Simulation summary

Mg2Al2SbSe5 [No. 166]
functional: r2SCAN+rVV10
magnetic moment per atom: 0.00 μB per atom

SrAlF5 [No. 62]
functional: r²SCAN
theoretical density: 3.41 g cm⁻³
cohesive energy per atom: 5.41 eV/atom

K3PrS3 [No. 161], gap: HSE06, wavelength: 589, thickness: 500
functional: an independent-particle absorption spectrum (PBE, shifted to HSE06's gap)
Abbe's number: 12.4

Li2CrVO4 [No. 74]
functional: r2SCAN+U
calculated band gap E_g: 1.01 eV

BaCu2ThSe4 [C2/m]
functional: r2SCAN+rVV10
V/N: 26.0 A^3/atom

U2Au2Bi [No. 139]
functional: GGA-PBE
V/N: 24.7 A^3/atom

MnBe2C2 [No. 164]
functional: r2SCAN+rVV10
largest atomic magnetic moment: 2.47 Bohr magnetons
saturation magnetic polarisation J_s: 0.00 T
abs(P(E_F)): 0.0 %
magnetic energy difference ΔE = E_other − E_FM (lowest-energy other order): -30 meV per magnetic atom

β-Li2TiO3(13-3) slab [No. 15]
functional: r²SCAN
ionization energy: 6.21 eV

Ba2TaO3(BO3) [No. 11]
functional: r²SCAN
bulk elastic modulus: 86 GPa

Pb2ZnTiO5 [P4mm]
functional: vdW-DF-cx
V/N: 13.9 A^3/atom

AgP4I [No. 2]
functional: HSE06
calculated band gap E_g: 1.05 eV

TbNi2Sb2 [I4/mmm]
functional: r²SCAN
remark: 4f levels left out
calculated band gap E_g: 0.00 eV

Rb2CuTi2F12 [No. 2]
functional: r2SCAN+U
V/N: 14.8 A^3/atom

C2N2SeS2 [No. 62]
functional: r2SCAN+D4
theoretical density: 2.39 g cm⁻³
signed distance to the hull of all other phases (positive above): 436 meV/atom

Pb2Au4SeS3 [C2]
functional: r2SCAN+rVV10
signed distance to the hull of all other phases (positive above): 29 meV/atom

CsTcH8 [No. 9], compare: mixture
functional: GGA-PBEsol
V_0 (PBEsol): 10.66 A^3/atom
formation energy calculated with the PBEsol functional: -0.163 eV/atom

Rb2CuVCl6 [No. 12]
functional: r2SCAN+rVV10
largest atomic magnetic moment: 1.82 Bohr magnetons
saturation magnetic polarisation J_s: 0.00 T

TmPd2Si [No. 62]
functional: r²SCAN
remark: 4f moments left out
magnetic moment per atom: 0.00 μB per atom

MnF3 [No. 62]
functional: r2SCAN+U
calculated band gap E_g: 0.57 eV

Au4SeS [No. 215]
functional: r2SCAN+D4
magnetic moment per atom: 0.00 μB per atom

La2ThSnS6 [No. 11]
functional: r2SCAN+rVV10
calculated minimum vertical gap between the valence and conduction bands: 1.52 eV

Sr3Ni2O6 [I4/mmm]
functional: r2SCAN+U
V/N: 13.2 A^3/atom

full-Heusler Ru2MnGe
functional: r²SCAN
V/N: 13.3 A^3/atom

NiPt [No. 166]
functional: GGA-PBE
V/N: 13.6 A^3/atom

SmMnCoSi2 [No. 119]
functional: GGA-PBEsol
bulk elastic modulus: 140 GPa

Ta9B4C7 [No. 166]
functional: r²SCAN
magnetic moment per atom: 0.00 μB per atom

Mn3Sb2As [No. 15]
functional: r²SCAN
largest atomic magnetic moment: 3.83 Bohr magnetons
saturation magnetic polarisation J_s: 1.07 T
abs(P(E_F)): 5 %
magnetic energy difference ΔE = E_other − E_FM (lowest-energy other order): 53 meV per magnetic atom

Ce2Ni2Sn7As9 [No. 164]
functional: r²SCAN
theoretical density: 6.71 g cm⁻³
signed distance to the hull of all other phases (positive above): 72 meV/atom
cohesive energy per atom: 3.68 eV/atom
density of states at the Fermi energy: 0.65 per eV per atom

CrFeBe4 [F-43m], no spin
functional: r²SCAN
E_form: -0.06 eV/atom

Ca2PtSn [No. 216]
functional: GGA-PBE
V/N: 22.3 A^3/atom

NaNiMnO4 [No. 166]
functional: r²SCAN
theoretical density: 4.69 g cm⁻³
signed distance to the hull of all other phases (positive above): 172 meV/atom
cohesive energy per atom: 4.45 eV/atom
density of states at the Fermi energy: 0.35 per eV per atom

NbW [No. 227]
functional: r²SCAN
V/N: 16.7 A^3/atom